{"formula": "RhPSe", "sg": "P2_13", "xc": "r2SCAN meta-GGA", "hole effective mass in the Fröhlich model [m0]": 0.41, "electron Fröhlich mass [m0]": 0.66}
{"formula": "AlScCO", "sg": "P6_3mc", "xc": "r2SCAN meta-GGA", "hole effective mass in the Fröhlich model [m0]": 0.92, "electron Fröhlich mass [m0]": 0.81}
{"formula": "ordered Hf0.25Zr0.75O2", "sg": "P-1", "xc": "r2SCAN meta-GGA", "hole effective mass in the Fröhlich model [m0]": 2.8, "electron Fröhlich mass [m0]": 2.1}
{"formula": "BiO2", "sg": "C2/c", "xc": "r2SCAN meta-GGA", "hole effective mass in the Fröhlich model [m0]": 2.8, "electron Fröhlich mass [m0]": 0.80}
{"formula": "ordered BeSn0.5Si0.5P2", "sg": "I-4", "xc": "r2SCAN meta-GGA", "hole effective mass in the Fröhlich model [m0]": 0.38, "electron Fröhlich mass [m0]": 0.36}
{"formula": "ZrGeO4", "sg": "I4_1/a", "xc": "r2SCAN meta-GGA", "hole effective mass in the Fröhlich model [m0]": 3.7, "electron Fröhlich mass [m0]": 1.3}
{"formula": "orthorhombic RhLaO3", "xc": "r2SCAN meta-GGA", "hole effective mass in the Fröhlich model [m0]": 2.0, "electron Fröhlich mass [m0]": 3.0}
{"formula": "orthorhombic GeS", "xc": "r2SCAN meta-GGA", "hole effective mass in the Fröhlich model [m0]": 1.2, "electron Fröhlich mass [m0]": 0.46}
{"formula": "Ba3SiO5", "sg": "I4/mcm", "xc": "r2SCAN meta-GGA", "hole effective mass in the Fröhlich model [m0]": 2.1, "electron Fröhlich mass [m0]": 2.3}
{"formula": "tungstenite (WS2)", "sg": "P6_3/mmc", "xc": "r2SCAN meta-GGA", "hole effective mass in the Fröhlich model [m0]": 0.67, "electron Fröhlich mass [m0]": 0.55}
{"formula": "α-ZnP2", "sg": "P4_32_12", "xc": "r2SCAN meta-GGA", "hole effective mass in the Fröhlich model [m0]": 0.59, "electron Fröhlich mass [m0]": 1.6}
{"formula": "CdP2", "sg": "Pna21", "xc": "r2SCAN meta-GGA", "hole effective mass in the Fröhlich model [m0]": 0.62, "electron Fröhlich mass [m0]": 0.53}
{"formula": "ordered Mg0.2Cd0.8O", "sg": "I-4", "xc": "r2SCAN meta-GGA", "hole effective mass in the Fröhlich model [m0]": 2.2, "electron Fröhlich mass [m0]": 0.16}
{"formula": "FeMg2H6", "sg": "Fm-3m", "xc": "r2SCAN meta-GGA", "hole effective mass in the Fröhlich model [m0]": 10, "electron Fröhlich mass [m0]": 1.0}
{"formula": "HgRb2S2", "sg": "Pbcm", "xc": "r2SCAN meta-GGA", "hole effective mass in the Fröhlich model [m0]": 4.7, "electron Fröhlich mass [m0]": 0.62}
{"formula": "SnZnAsP", "sg": "I2_12_12_1", "xc": "r2SCAN meta-GGA", "hole effective mass in the Fröhlich model [m0]": 0.44, "electron Fröhlich mass [m0]": 0.060}
{"formula": "BeZn3Se4", "sg": "P-43m", "xc": "r2SCAN meta-GGA", "hole effective mass in the Fröhlich model [m0]": 0.78, "electron Fröhlich mass [m0]": 0.16}
{"formula": "FeAsTe", "sg": "P21/c", "xc": "r2SCAN meta-GGA", "hole effective mass in the Fröhlich model [m0]": 1.2, "electron Fröhlich mass [m0]": 2.3}
{"formula": "orthorhombic TiCaO3", "xc": "r2SCAN meta-GGA", "hole effective mass in the Fröhlich model [m0]": 4.3, "electron Fröhlich mass [m0]": 1.0}
{"formula": "alpha-GeSe", "sg": "Pnma", "xc": "r2SCAN meta-GGA", "hole effective mass in the Fröhlich model [m0]": 1.3, "electron Fröhlich mass [m0]": 0.44}
{"formula": "SiC", "sg": "P3m1", "xc": "r2SCAN meta-GGA", "hole effective mass in the Fröhlich model [m0]": 1.3, "electron Fröhlich mass [m0]": 0.40}
{"formula": "InAgTeSe", "sg": "Cc", "xc": "r2SCAN meta-GGA", "hole effective mass in the Fröhlich model [m0]": 0.29, "electron Fröhlich mass [m0]": 0.063}
{"formula": "Ga2SrSe4", "sg": "Cccm", "xc": "r2SCAN meta-GGA", "hole effective mass in the Fröhlich model [m0]": 0.81, "electron Fröhlich mass [m0]": 0.36}
{"formula": "Sn3GeO8", "sg": "Immm", "xc": "r2SCAN meta-GGA", "hole effective mass in the Fröhlich model [m0]": 1.5, "electron Fröhlich mass [m0]": 0.23}